Calculated properties

Q: What does r2SCAN+U give for Ca1 Fe1 Mg14 O16 in Pmmm, no. 47?
A: The bulk modulus is 161 GPa.

Task: estimate the r2SCAN+rVV10 result for NaCl-type thallous iodide.
Answer: bulk modulus 18 GPa
When TlI (Cmcm) is measured, the bulk modulus is 17.1 GPa.

Q: What does r2SCAN+D4 give for HfAg3 in P4/mmm?
A: The bulk modulus is 111 GPa.

Task: estimate the GGA-PBEsol result for Be1 O4 Y2 in Pnma, no. 62.
Answer: bulk modulus 115 GPa

Q: What does r2SCAN+D4 give for As8 Te3 in R-3m, no. 166?
A: The bulk modulus is 38 GPa.

Task: estimate the r2SCAN+rVV10 result for L12 AgAu3.
Answer: bulk modulus 153 GPa

Q: What does r²SCAN give for C5 Hf4 Sc1 in R-3m, no. 166?
A: The bulk modulus is 223 GPa.

Task: estimate the r2SCAN+U result for Cu3CdO4 in Pm-3n.
Answer: bulk modulus 177 GPa

Task: estimate the r²SCAN result for G-phase Mg6Ni16Ge7.
Answer: bulk modulus 150 GPa

Task: estimate the r²SCAN result for Ca2 Ni7 in R-3m, no. 166.
Answer: bulk modulus 122 GPa

Q: What does r2SCAN+rVV10 give for PoO2 in Fm-3m?
A: The bulk modulus is 189 GPa.

Q: What does r²SCAN give for K1 Nb7 O9 in P4/mmm, no. 123?
A: The bulk modulus is 211 GPa.

Q: What does r²SCAN give for Al4 C5 Ta2 in R-3m, no. 166?
A: The bulk modulus is 223 GPa.

Task: estimate the r²SCAN result for F1 O7 Ru1 Ta2 in Cmmm, no. 65.
Answer: bulk modulus 240 GPa

Q: What does r²SCAN give for Co1 Fe5 Ge6 in P2/m, no. 10?
A: The bulk modulus is 123 GPa.

Q: What does r2SCAN+U give for BaZnV2O7 in P21/c?
A: The bulk modulus is 52 GPa.